Simulation summary

Task: estimate the PBEsol result for In4AsP2Sb (I-42m) (remark: doubtful).
Answer: shear modulus (Hill average) 25.77 GPa, Young's modulus (Hill average) 67.09 GPa, elastic constant C11 78.85 GPa, elastic constant C12 46.05 GPa, elastic constant C13 44.39 GPa and elastic constant C33 80.20 GPa

Task: estimate the PBE result for neutral antisite Ge on the Si sublattice (site 1 of 2) in ordered Ge0.25Si0.75O2 (Cmmm, orthorhombic) (24-atom cell, from the pure elements).
Answer: defect formation energy 3.25 eV

Task: estimate the PBE result for Pd3Pt3Ga2 (Fmmm).
Answer: mean distance from Pd to its 12 nearest neighbours 2.780 Å

Task: estimate the r2SCAN result for the (001) surface of ThSb (Fm-3m) (9.4 Å film).
Answer: surface energy 0.67 J/m²

Q: What does LDA give for BeSnAs2 (R3m)?
A: The lowest optical phonon at the zone centre (negative if imaginary) is 57.03 cm⁻¹.

Q: What does PBE give for the A-type scandium(III) oxide (0001) surface (16.7 Å film)?
A: The calculated smallest direct gap is 3.960 eV.
When bulk Sc2O3 (cubic, Ia-3) is measured, the band gap is 6.0 eV.

Task: estimate the r2SCAN result for C15 Fe2Hf.
Answer: density of states within about 0.4 eV of the Fermi level 0.466 states/eV per atom, spin polarisation near the Fermi level -0.98 % and largest spin moment on one atom 2.423 μB

Task: estimate the SevenNet-l3i5 (machine-learned potential) result for ordered Sn0.5Si0.5O2 (P2_1, monoclinic).
Answer: energy of formation -2.04 eV per atom

Task: estimate the PBE result for In2Ga2TeSe3 (Fmm2) (remark: doubtful: it includes the strain energy of another functional's geometry).
Answer: energy of mixing from InGaSe2 and InGaTe2 in the I4/mcm structure 8.843 meV/atom

Q: What does r²SCAN+rVV10 give for a neutral Ti vacancy in TiSSe (P3m1, trigonal) (27-atom cell)?
A: The density of states within about 0.4 eV of the Fermi level is 0.299 states/eV per atom.

Task: estimate the RPBE result for a neutral N vacancy (next to 3 Ge) in ordered Ge1.5Si1.5N4 (P-6, hexagonal) (28-atom cell, from the pure elements) (remark: doubtful: it includes the strain energy of another functional's geometry).
Answer: defect formation energy 2.15 eV

Q: What does LDA give for MoYSe3 (P3m1, trigonal) (remark: doubtful: it includes the strain energy of another functional's geometry)?
A: The energy of formation is -0.73 eV per atom.

Task: estimate the PET-MAD-S 1.6 (machine-learned potential) result for bcc tantalum metal.
Answer: bulk modulus 136 GPa
When it is measured, the bulk modulus is 200 GPa (298 K, isothermal).

Q: What does HSE06 give for a two-dimensional crystal of ordered GaTe0.5Se0.5 (remark: doubtful)?
A: The electron affinity is 3.51 eV.

Q: What does PBEsol give for VLu2AsO8 (I-4m2, tetragonal)?
A: The volume is 12.6 Å³ per atom.

Task: estimate the PBE+D3(BJ) result for a two-dimensional crystal of HfSSe (P3m1, trigonal) (5 layers).
Answer: electron affinity 5.10 eV